Relaxed structures from a DFT study of Hf(NEtMe)4 adsorbed on bare wurtzite ZnO(10-10)

They can include metastable forms and reference structures, such as a clean host or a free molecule. Learned potentials proposed many of the starting structures, and made any amorphous part.

A slab (C12H32HfN4O88Zn88), relaxed in r2SCAN+rVV10 with the first 88 atoms held:
225
Lattice="14.2002 0 0 -4.99 12.9838 0 0 0 33" pbc="T T F"
O 3.46 1.016 5
O 9.461 2.196 5
O 1.262 3.377 5
O 7.263 4.557 5
O -0.936 5.737 5
O 5.065 6.918 5
O 11.066 8.098 5
O 2.867 9.278 5
O 8.868 10.459 5
O 0.668 11.639 5
O 6.67 12.819 5
Zn 12.986 1.065 5.344
Zn 4.787 2.246 5.344
Zn 10.788 3.426 5.344
Zn 2.588 4.606 5.344
Zn 8.589 5.787 5.344
Zn 0.39 6.967 5.344
Zn 6.391 8.148 5.344
Zn -1.808 9.328 5.344
Zn 4.193 10.508 5.344
Zn -4.006 11.688 5.344
Zn 1.995 12.869 5.344
Zn 10.117 0.603 5.815
Zn 1.917 1.783 5.815
Zn 7.918 2.964 5.815
Zn -0.281 4.144 5.815
Zn 5.72 5.324 5.815
Zn -2.479 6.505 5.815
Zn 3.522 7.685 5.815
Zn 9.523 8.865 5.815
Zn 1.324 10.046 5.815
Zn 7.325 11.226 5.815
Zn -0.875 12.406 5.815
O 0.483 0.443 5.964
O 6.484 1.623 5.964
O 12.485 2.803 5.964
O 4.286 3.984 5.964
O 10.287 5.164 5.964
O 2.088 6.344 5.964
O 8.089 7.525 5.964
O -0.11 8.705 5.964
O 5.891 9.885 5.964
O -2.308 11.066 5.964
O 3.693 12.246 5.964
O 10.58 1.04 7.765
O 2.381 2.22 7.765
O 8.382 3.401 7.765
O 0.182 4.581 7.765
O 6.184 5.761 7.765
O -2.016 6.942 7.765
O 3.985 8.122 7.765
O 9.986 9.303 7.765
O 1.787 10.483 7.765
O 7.788 11.663 7.765
O -0.411 12.844 7.765
Zn 0.013 0.011 7.878
Zn 6.014 1.191 7.878
Zn 12.015 2.372 7.878
Zn 3.816 3.552 7.878
Zn 9.817 4.732 7.878
Zn 1.617 5.912 7.878
Zn 7.619 7.093 7.878
Zn -0.581 8.273 7.878
Zn 5.42 9.454 7.878
Zn -2.779 10.634 7.878
Zn 3.222 11.814 7.878
Zn 3.03 0.621 8.675
Zn 9.03 1.801 8.675
Zn 0.831 2.982 8.675
Zn 6.832 4.162 8.675
Zn -1.367 5.343 8.675
Zn 4.634 6.523 8.675
Zn 10.635 7.703 8.675
Zn 2.436 8.883 8.675
Zn 8.437 10.064 8.675
Zn 0.238 11.244 8.675
Zn 6.239 12.425 8.675
O 7.588 0.453 8.758
O -0.611 1.634 8.758
O 5.39 2.814 8.758
O 11.391 3.994 8.758
O 3.191 5.175 8.758
O 9.192 6.355 8.758
O 0.993 7.535 8.758
O 6.994 8.716 8.758
O -1.205 9.896 8.758
O 4.796 11.076 8.758
O -3.403 12.257 8.758
O -3.116 8.127 10.544
O 0.702 11.678 10.539
Zn 7.125 0.044 10.634
O 3.496 1.03 10.568
Zn 13.148 1.199 10.642
O 9.492 2.22 10.558
Zn 4.926 2.397 10.643
O 1.289 3.413 10.562
Zn 10.946 3.562 10.642
O 7.28 4.587 10.559
Zn 2.727 4.77 10.648
O -0.927 5.776 10.56
Zn 8.732 5.931 10.637
O 5.072 6.955 10.567
Zn 0.516 7.115 10.638
Zn 6.535 8.29 10.639
O 2.875 9.315 10.562
Zn -1.679 9.454 10.617
O 8.917 10.457 10.571
Zn 4.331 10.647 10.633
Zn -3.848 11.808 10.642
O 6.713 12.835 10.562
Zn 10.125 0.597 11.427
Zn 1.921 1.786 11.428
Zn 7.927 2.976 11.441
Zn -0.287 4.163 11.44
Zn 5.716 5.337 11.444
Zn 7.343 11.206 11.435
O 0.502 0.433 11.549
O 12.502 2.801 11.548
O 10.272 5.15 11.532
Zn 11.676 6.513 11.461
O 8.079 7.528 11.54
Zn 3.498 7.7 11.451
Zn 9.543 8.831 11.508
O 5.885 9.897 11.541
Zn 1.306 10.075 11.457
O 3.689 12.259 11.531
Zn -0.852 12.386 11.462
O 6.484 1.642 11.552
O 4.277 4.001 11.557
O 2.063 6.365 11.571
O -0.125 8.732 11.556
O -2.289 11.046 11.572
O 10.58 1.028 13.344
O -2.026 6.97 13.307
O 1.74 10.489 13.34
O 2.376 2.234 13.351
O 8.388 3.409 13.357
O 0.179 4.598 13.363
O 6.197 5.767 13.359
O 3.956 8.135 13.37
Zn -0.594 8.277 13.426
O 10.034 9.277 13.388
O 7.816 11.638 13.359
Zn 3.206 11.819 13.445
O -0.394 12.778 13.352
Zn 5.997 1.185 13.477
Zn 12.024 2.364 13.49
Zn 3.803 3.588 13.505
Zn 9.825 4.788 13.492
Zn 1.599 5.96 13.522
Zn 7.682 7.093 13.492
Zn 5.421 9.456 13.478
Zn -2.75 10.616 13.462
Zn -4.946 12.978 13.49
Zn 2.932 0.509 13.934
Zn 8.879 1.661 13.947
Zn 0.663 2.85 13.95
Zn -1.545 5.236 13.937
Zn 6.112 12.271 13.936
Zn 6.676 4.012 13.953
Zn 4.503 6.4 13.963
Zn 2.283 8.788 14.033
Zn 8.327 9.887 13.97
O 7.551 0.425 14.309
O 13.572 1.583 14.309
O 5.343 2.782 14.309
O 11.362 3.958 14.283
O 3.154 5.189 14.327
O 9.232 6.387 14.296
O 6.957 8.684 14.287
O 4.759 11.065 14.276
O -3.368 12.226 14.288
O 0.922 7.562 14.361
Zn 10.641 7.672 14.421
Zn 0.287 11.249 14.376
O -1.247 9.827 14.534
H 3.105 10.482 15.686
H -1.082 6.597 15.815
H 11.577 5.723 16.138
H 8.592 8.345 16.06
H -1.364 12.76 16.214
H 5.221 0.567 16.274
N -2.732 7.86 16.258
N 0.273 11.412 16.344
H -3.438 11.889 16.347
C -2.001 6.588 16.418
H 1.902 9.367 16.447
Hf -1.251 9.62 16.596
H 9.602 9.729 16.577
C 2.507 10.27 16.577
H 2.117 12.379 16.639
H 0.702 6.875 16.672
C -0.361 12.705 16.653
C 9.207 8.752 16.868
C 1.62 11.451 16.951
H 9.927 6.774 17.204
C 10.334 7.795 17.214
H 3.231 10.055 17.366
C -3.396 11.758 17.431
H -1.688 6.438 17.455
C 0.877 7.344 17.64
H 1.93 7.669 17.621
H 8.544 8.906 17.722
H -0.49 12.837 17.736
N 0.02 8.519 17.763
N -2.518 10.658 17.804
H -4.419 11.572 17.788
H -3.074 12.713 17.868
H 1.513 11.506 18.043
H 10.699 7.973 18.234
H 1.351 5.451 18.549
C 0.737 6.326 18.77
H -0.295 5.996 18.895
C 0.351 9.265 18.973
H -0.095 10.264 18.956
H 1.437 9.403 19.061
C -2.712 10.285 19.202
H -2.147 9.373 19.416
H -3.771 10.024 19.353
H 1.077 6.731 19.724
H 0 8.771 19.888
H -1.292 11.684 20.075
H -2.964 12.246 20.113
C -2.328 11.365 20.21
H -2.438 10.987 21.228

A slab (C12H32HfN4O88Zn88), relaxed in r2SCAN+rVV10 with the first 88 atoms held:
225
Lattice="14.2002 0 0 -4.99 12.9838 0 0 0 33" pbc="T T F"
O 3.46 1.016 5
O 9.461 2.196 5
O 1.262 3.377 5
O 7.263 4.557 5
O -0.936 5.737 5
O 5.065 6.918 5
O 11.066 8.098 5
O 2.867 9.278 5
O 8.868 10.459 5
O 0.668 11.639 5
O 6.67 12.819 5
Zn 12.986 1.065 5.344
Zn 4.787 2.246 5.344
Zn 10.788 3.426 5.344
Zn 2.588 4.606 5.344
Zn 8.589 5.787 5.344
Zn 0.39 6.967 5.344
Zn 6.391 8.148 5.344
Zn -1.808 9.328 5.344
Zn 4.193 10.508 5.344
Zn -4.006 11.688 5.344
Zn 1.995 12.869 5.344
Zn 10.117 0.603 5.815
Zn 1.917 1.783 5.815
Zn 7.918 2.964 5.815
Zn -0.281 4.144 5.815
Zn 5.72 5.324 5.815
Zn -2.479 6.505 5.815
Zn 3.522 7.685 5.815
Zn 9.523 8.865 5.815
Zn 1.324 10.046 5.815
Zn 7.325 11.226 5.815
Zn -0.875 12.406 5.815
O 0.483 0.443 5.964
O 6.484 1.623 5.964
O 12.485 2.803 5.964
O 4.286 3.984 5.964
O 10.287 5.164 5.964
O 2.088 6.344 5.964
O 8.089 7.525 5.964
O -0.11 8.705 5.964
O 5.891 9.885 5.964
O -2.308 11.066 5.964
O 3.693 12.246 5.964
O 10.58 1.04 7.765
O 2.381 2.22 7.765
O 8.382 3.401 7.765
O 0.182 4.581 7.765
O 6.184 5.761 7.765
O -2.016 6.942 7.765
O 3.985 8.122 7.765
O 9.986 9.303 7.765
O 1.787 10.483 7.765
O 7.788 11.663 7.765
O -0.411 12.844 7.765
Zn 0.013 0.011 7.878
Zn 6.014 1.191 7.878
Zn 12.015 2.372 7.878
Zn 3.816 3.552 7.878
Zn 9.817 4.732 7.878
Zn 1.617 5.912 7.878
Zn 7.619 7.093 7.878
Zn -0.581 8.273 7.878
Zn 5.42 9.454 7.878
Zn -2.779 10.634 7.878
Zn 3.222 11.814 7.878
Zn 3.03 0.621 8.675
Zn 9.03 1.801 8.675
Zn 0.831 2.982 8.675
Zn 6.832 4.162 8.675
Zn -1.367 5.343 8.675
Zn 4.634 6.523 8.675
Zn 10.635 7.703 8.675
Zn 2.436 8.883 8.675
Zn 8.437 10.064 8.675
Zn 0.238 11.244 8.675
Zn 6.239 12.425 8.675
O 7.588 0.453 8.758
O -0.611 1.634 8.758
O 5.39 2.814 8.758
O 11.391 3.994 8.758
O 3.191 5.175 8.758
O 9.192 6.355 8.758
O 0.993 7.535 8.758
O 6.994 8.716 8.758
O -1.205 9.896 8.758
O 4.796 11.076 8.758
O -3.403 12.257 8.758
O -3.119 8.122 10.548
O 0.707 11.676 10.538
Zn 7.128 0.042 10.635
O 3.496 1.032 10.568
Zn 13.14 1.201 10.64
O 9.491 2.215 10.559
Zn 4.928 2.397 10.644
O 1.287 3.414 10.561
Zn 10.944 3.557 10.639
O 7.282 4.588 10.559
Zn 2.729 4.766 10.646
O -0.924 5.776 10.56
Zn 8.732 5.935 10.64
O 5.074 6.957 10.566
Zn 0.519 7.116 10.639
Zn 6.534 8.294 10.64
O 2.869 9.318 10.569
Zn -1.675 9.444 10.612
O 8.913 10.458 10.572
Zn 4.332 10.645 10.637
Zn -3.853 11.811 10.638
O 6.707 12.834 10.564
Zn 10.119 0.593 11.433
Zn 1.918 1.786 11.426
Zn 7.927 2.975 11.44
Zn -0.289 4.162 11.441
Zn 5.72 5.341 11.444
Zn 3.501 7.7 11.449
Zn 7.341 11.208 11.439
O 0.496 0.438 11.54
O 10.275 5.147 11.526
Zn 11.68 6.509 11.464
O 8.073 7.53 11.544
Zn 9.537 8.829 11.503
Zn 1.303 10.081 11.474
O -2.284 11.046 11.543
O 3.684 12.252 11.543
Zn -0.847 12.387 11.456
O 6.486 1.64 11.552
O 12.499 2.801 11.551
O 4.282 4.004 11.555
O 2.067 6.363 11.566
O -0.124 8.731 11.56
O 5.885 9.896 11.552
O 10.578 1.023 13.349
O 2.374 2.244 13.345
O -2.018 6.961 13.313
O -0.384 12.769 13.343
O 8.389 3.406 13.357
O 0.177 4.594 13.365
O 6.198 5.769 13.362
O 3.965 8.136 13.368
Zn -0.592 8.277 13.432
O 10.028 9.287 13.384
O 1.712 10.497 13.371
Zn -2.749 10.626 13.42
O 7.809 11.642 13.365
Zn 6.003 1.177 13.477
Zn 12.021 2.36 13.493
Zn 3.807 3.59 13.501
Zn 9.829 4.778 13.484
Zn 1.602 5.949 13.513
Zn 7.679 7.099 13.505
Zn 5.431 9.453 13.495
Zn 3.196 11.814 13.459
Zn -4.946 12.981 13.479
Zn 2.951 0.526 13.92
Zn 6.676 4.011 13.948
Zn 6.099 12.263 13.943
Zn 8.878 1.659 13.954
Zn 0.661 2.845 13.954
Zn -1.546 5.229 13.951
Zn 4.502 6.399 13.964
Zn 2.29 8.791 14.013
Zn 8.323 9.89 13.971
O -3.352 12.239 14.234
O 7.552 0.423 14.322
O 13.568 1.58 14.312
O 5.345 2.778 14.301
O 11.361 3.952 14.292
O 3.156 5.187 14.327
O 9.243 6.387 14.264
O 0.937 7.56 14.337
O 6.968 8.687 14.321
O 4.748 11.055 14.289
Zn 10.646 7.676 14.396
Zn 0.253 11.247 14.417
O -1.29 9.81 14.523
H 2.907 10.692 15.763
H -1.207 6.589 15.882
H -3.971 10.917 15.954
H -1.584 12.762 16.143
H 4.973 0.646 16.204
H 11.448 5.741 16.219
N -2.839 7.879 16.285
N 0.095 11.494 16.372
C -2.123 6.605 16.487
H 0.768 7.155 16.498
H 8.995 12.906 16.511
H 1.853 9.512 16.617
Hf -1.419 9.677 16.586
C -0.589 12.778 16.601
H 9.515 6.944 16.698
C 2.374 10.47 16.692
H 1.475 0.288 16.801
H 9.497 8.689 16.808
H 1.869 12.544 16.795
C -4.027 11.167 17.021
C 10.09 7.808 17.059
C 1.404 11.584 17.054
C -4.348 12.655 17.139
H -1.795 6.472 17.522
C 0.738 7.455 17.546
H 3.148 10.366 17.456
H 9.326 10.606 17.452
N -0.109 8.623 17.724
N -2.792 10.729 17.674
H -0.751 12.956 17.673
H 1.77 7.683 17.851
H 0.408 6.601 18.15
H 1.24 11.599 18.14
H -4.591 12.931 18.166
C 10.234 7.712 18.571
H 10.708 6.779 18.88
H 9.244 7.74 19.032
H 10.815 8.544 18.966
C 0.146 9.273 19.003
H -0.319 10.269 18.998
H 1.226 9.465 19.104
C -2.828 11.077 19.085
H -2.646 12.145 19.26
H -3.813 10.843 19.513
H -2.092 10.517 19.66
H -1.41 8.285 20.147
C -0.34 8.491 20.218
H 0.18 7.536 20.299
H -0.153 9.05 21.138

A slab (C12H32HfN4O88Zn88), relaxed in r2SCAN+rVV10 with the first 88 atoms held:
225
Lattice="14.2002 0 0 -4.99 12.9838 0 0 0 33" pbc="T T F"
O 3.46 1.016 5
O 9.461 2.196 5
O 1.262 3.377 5
O 7.263 4.557 5
O -0.936 5.737 5
O 5.065 6.918 5
O 11.066 8.098 5
O 2.867 9.278 5
O 8.868 10.459 5
O 0.668 11.639 5
O 6.67 12.819 5
Zn 12.986 1.065 5.344
Zn 4.787 2.246 5.344
Zn 10.788 3.426 5.344
Zn 2.588 4.606 5.344
Zn 8.589 5.787 5.344
Zn 0.39 6.967 5.344
Zn 6.391 8.148 5.344
Zn -1.808 9.328 5.344
Zn 4.193 10.508 5.344
Zn -4.006 11.688 5.344
Zn 1.995 12.869 5.344
Zn 10.117 0.603 5.815
Zn 1.917 1.783 5.815
Zn 7.918 2.964 5.815
Zn -0.281 4.144 5.815
Zn 5.72 5.324 5.815
Zn -2.479 6.505 5.815
Zn 3.522 7.685 5.815
Zn 9.523 8.865 5.815
Zn 1.324 10.046 5.815
Zn 7.325 11.226 5.815
Zn -0.875 12.406 5.815
O 0.483 0.443 5.964
O 6.484 1.623 5.964
O 12.485 2.803 5.964
O 4.286 3.984 5.964
O 10.287 5.164 5.964
O 2.088 6.344 5.964
O 8.089 7.525 5.964
O -0.11 8.705 5.964
O 5.891 9.885 5.964
O -2.308 11.066 5.964
O 3.693 12.246 5.964
O 10.58 1.04 7.765
O 2.381 2.22 7.765
O 8.382 3.401 7.765
O 0.182 4.581 7.765
O 6.184 5.761 7.765
O -2.016 6.942 7.765
O 3.985 8.122 7.765
O 9.986 9.303 7.765
O 1.787 10.483 7.765
O 7.788 11.663 7.765
O -0.411 12.844 7.765
Zn 0.013 0.011 7.878
Zn 6.014 1.191 7.878
Zn 12.015 2.372 7.878
Zn 3.816 3.552 7.878
Zn 9.817 4.732 7.878
Zn 1.617 5.912 7.878
Zn 7.619 7.093 7.878
Zn -0.581 8.273 7.878
Zn 5.42 9.454 7.878
Zn -2.779 10.634 7.878
Zn 3.222 11.814 7.878
Zn 3.03 0.621 8.675
Zn 9.03 1.801 8.675
Zn 0.831 2.982 8.675
Zn 6.832 4.162 8.675
Zn -1.367 5.343 8.675
Zn 4.634 6.523 8.675
Zn 10.635 7.703 8.675
Zn 2.436 8.883 8.675
Zn 8.437 10.064 8.675
Zn 0.238 11.244 8.675
Zn 6.239 12.425 8.675
O 7.588 0.453 8.758
O -0.611 1.634 8.758
O 5.39 2.814 8.758
O 11.391 3.994 8.758
O 3.191 5.175 8.758
O 9.192 6.355 8.758
O 0.993 7.535 8.758
O 6.994 8.716 8.758
O -1.205 9.896 8.758
O 4.796 11.076 8.758
O -3.403 12.257 8.758
O 7.319 4.595 10.533
O 5.098 6.978 10.543
Zn 7.106 0.053 10.648
O 3.456 1.043 10.559
Zn 13.117 1.207 10.637
O 9.435 2.248 10.585
Zn 4.911 2.344 10.591
O 1.295 3.367 10.562
Zn 10.909 3.571 10.641
Zn 2.679 4.742 10.592
O -0.879 5.741 10.565
Zn 8.756 5.942 10.64
O -3.087 8.099 10.565
Zn 6.547 8.325 10.643
O 2.894 9.308 10.57
Zn -1.633 9.443 10.649
O 8.886 10.471 10.562
Zn 4.336 10.674 10.648
O 0.673 11.687 10.565
Zn -3.852 11.806 10.635
O 6.669 12.85 10.564
Zn 0.566 7.08 10.66
Zn 10.095 0.627 11.441
O 4.314 4.032 11.413
Zn 5.77 5.36 11.397
Zn 3.536 7.692 11.443
Zn 9.55 8.867 11.445
Zn 1.316 10.07 11.433
O 0.445 0.403 11.518
Zn 1.867 1.726 11.511
O 12.459 2.808 11.53
Zn 7.877 3.014 11.511
Zn -0.268 4.094 11.473
Zn -2.457 6.473 11.45
O 8.095 7.543 11.541
O -2.306 11.036 11.538
Zn 7.34 11.251 11.458
Zn -0.922 12.423 11.483
O 6.447 1.662 11.575
O 10.276 5.167 11.581
O 2.134 6.314 11.622
O -0.074 8.684 11.57
O 5.886 9.914 11.565
O 3.668 12.274 11.554
Zn 3.768 3.499 13.14
O 2.382 2.185 13.347
O 0.214 4.569 13.338
O 6.157 5.724 13.281
O -0.418 12.849 13.348
O 10.573 1.065 13.359
O 8.214 3.453 13.446
O -1.993 6.91 13.371
O 3.988 8.078 13.383
O 10.015 9.312 13.357
O 1.797 10.505 13.356
O 7.825 11.695 13.369
Zn 0.106 0.072 13.503
Zn 5.968 1.226 13.474
Zn 12.069 2.374 13.489
Zn 9.753 4.729 13.52
Zn 1.666 5.843 13.537
Zn 7.593 7.079 13.454
Zn -0.534 8.226 13.522
Zn 5.415 9.469 13.503
Zn -2.748 10.683 13.503
Zn 3.21 11.882 13.509
Zn 10.5 7.557 13.947
Zn 2.291 8.777 13.946
Zn 8.302 9.932 13.939
Zn 0.071 11.121 13.947
Zn 6.11 12.298 13.944
Zn 8.895 1.735 13.956
Zn -1.503 5.142 13.956
Zn 4.516 6.361 13.988
O 7.542 0.515 14.302
O -0.565 1.675 14.257
Zn 0.84 2.951 14.342
O 11.321 3.955 14.296
O 9.144 6.358 14.322
O 1.051 7.465 14.335
O 6.973 8.694 14.289
O -1.206 9.836 14.301
O 4.759 11.081 14.297
O -3.34 12.294 14.293
Zn 3.04 0.605 14.415
O 5.097 2.769 14.392
Zn 6.615 4.128 14.37
O 3.32 4.957 14.509
H 0.14 5.164 15.813
H 5.898 1.317 15.936
H 6.892 6.574 15.916
H 8.641 3.751 16.047
H 5.126 6.622 15.992
H 0.344 12.654 16.041
Hf 3.842 3.419 16.059
H 1.778 5.672 16.096
N 1.523 3.571 16.163
N 5.939 4.651 16.19
H -1.87 11.42 16.243
N 3.787 1.155 16.257
C 5.175 0.682 16.438
C 1.033 4.952 16.434
C 6.022 6.105 16.386
H 0.678 1.658 16.546
H 1.904 0.52 16.942
H 8.563 5.256 16.945
C 0.702 2.65 16.985
H -0.343 2.979 16.99
C 8.297 4.199 16.986
C 2.941 0.38 17.216
H 6.59 2.914 17.174
C 6.801 3.989 17.19
C -1.801 11.86 17.241
H 6.042 6.373 17.449
H 5.437 0.637 17.502
H 3.558 5.631 17.598
H -0.841 11.587 17.681
H 8.861 3.732 17.797
H -2.582 11.395 17.848
C 0.635 5.269 17.875
H 1.055 2.582 18.02
H 0.603 6.353 18.002
N 3.94 3.608 18.101
H -0.352 4.879 18.121
H 3.067 0.781 18.228
H 6.528 4.337 18.195
C 3.86 5.012 18.456
H 1.339 4.858 18.594
H 4.825 5.4 18.811
H 4.674 1.829 18.892
C 4.356 2.813 19.239
H 3.126 5.215 19.242
H 5.243 3.27 19.709
H 2.397 2.147 19.893
C 3.28 2.637 20.308
H 2.967 3.595 20.727
H 3.658 2.027 21.131

The free adsorbate (C12H32HfN4), relaxed in r2SCAN+rVV10:
49
C12H32HfN4
Hf 0.049 0.234 -0.056
C -1.621 1.328 3.496
C -1.886 0.734 2.115
N -1.213 1.412 1.019
C -1.633 2.783 0.826
H -0.55 1.358 3.701
H -2.013 2.343 3.574
H -2.104 0.727 4.269
H -2.975 0.709 1.936
H -1.558 -0.318 2.125
H -1.184 3.184 -0.084
H -2.726 2.858 0.725
H -1.336 3.442 1.652
C 1.318 -3.079 1.807
C 1.919 -2.011 0.896
N 1.426 -0.667 1.147
C 1.941 -0.082 2.369
H 0.233 -3.107 1.683
H 1.537 -2.88 2.857
H 1.718 -4.066 1.565
H 3.016 -2.025 0.99
H 1.697 -2.277 -0.144
H 1.61 -0.608 3.275
H 1.609 0.956 2.46
H 3.041 -0.078 2.376
C -3.398 -1.089 -1.786
C -2.362 -1.628 -0.802
N -1.003 -1.192 -1.071
C -0.409 -1.842 -2.224
H -3.405 0.002 -1.764
H -4.398 -1.445 -1.528
H -3.188 -1.408 -2.808
H -2.641 -1.304 0.206
H -2.404 -2.729 -0.794
H 0.612 -1.479 -2.382
H -0.959 -1.652 -3.155
H -0.354 -2.933 -2.089
C 3.302 0.837 -2.391
C 2.486 1.694 -1.426
N 1.072 1.364 -1.397
C 0.337 1.839 -2.554
H 2.94 0.929 -3.416
H 3.242 -0.214 -2.1
H 4.353 1.136 -2.383
H 2.611 2.757 -1.685
H 2.89 1.569 -0.416
H -0.722 1.566 -2.472
H 0.699 1.415 -3.5
H 0.386 2.935 -2.642
